Simulation summary

r2SCAN gives the zirconium tantalum silicide Zr2Ta3Si4 in #14 a bulk elastic modulus of 189 GPa.